Calculated properties

## 4H-silicon carbide (P6_3mc), Ru_Si center, 4H polytype, charge -1, spin 1/2, on the hexagonal site of Si, about Cs symmetry, nucleus: C with 3 Si at 1.83 Å and 1 Ru at 2.07 Å, 2.07 Å from the atom with the most spin
PBEsol on HSE06 geometries results
isotropic ¹³C hyperfine coupling a: 14.4 MHz
axial ¹³C hyperfine coupling b (A∥ = a + 2b): 6.51 MHz
net spin on the atom (in its Voronoi cell): 0.079 electrons

## carbon (Fd-3m), Li_C center, charge -1, spin 1, about Cs symmetry, nucleus: C with 3 C at 1.47 to 1.49 Å and 1 Li at 1.68 Å, 2.85 Å from the atom with the most spin
r2SCAN on HSE06 geometries results
remark: in a test radical the isotropic part was over 25% off the all-electron value
isotropic ¹³C hyperfine coupling a: 18.3 MHz
axial ¹³C hyperfine coupling b (A∥ = a + 2b): 9.22 MHz

## sinoite (disilicon dinitride oxide), C_N–P_Si center, charge -1, spin 1/2, about C1 symmetry, nucleus: C with 1 P at 1.71 Å and 2 Si at 1.77 Å, part of the defect, 1.71 Å from the atom with the most spin
PBEsol on HSE06 geometries results
remark: this charge is never the stable one
isotropic ¹³C hyperfine coupling a: 10.3 MHz
axial ¹³C hyperfine coupling b (A∥ = a + 2b): 1.90 MHz
net spin on the atom (in its Voronoi cell): 0.021 electrons